{"compound": "argutite (germanium dioxide)", "system": "H–As complex (H_i–As_Ge), charge +1, spin 1/2, about C1 symmetry, nucleus: H with 1 O at 0.99 Å, part of the defect, 2.52 Å from the atom with the most spin", "method": "DFT-HSE06", "remark": "this charge is never the stable one", "eigenvalue of A(¹H) closest to zero [MHz]": 3.11, "¹H A-tensor principal component of second-largest magnitude [MHz]": -8.16, "¹H HFC Azz (principal value of largest magnitude) [MHz]": -16.7}
{"compound": "silicon carbide (SiC)", "space_group": "F-43m, No. 216", "system": "recoil event initiated on the carbon sublattice, T = 0 K, 184 atoms, CN = 4 (Si), initial velocity along [-0.2 -1 -0.57], 29° off the PKA→bonded neighbor vector, impact parameter b = 0.9 Å to Si 1.6 Å ahead", "method": "r2SCAN molecular dynamics", "max. KE of any other atom (E_PKA = 11.9 eV) [eV]": 2.9, "max. KE of any other atom (E_PKA = 17.2 eV) [eV]": 4.1, "max. KE of any other atom (E_PKA = 20.6 eV) [eV]": 4.8, "max. KE of any other atom (E_PKA = 24.8 eV) [eV]": 5.6, "max. KE of any other atom (E_PKA = 29.7 eV) [eV]": 6.4, "max. KE of any other atom (E_PKA = 32.6 eV) [eV]": 6.8}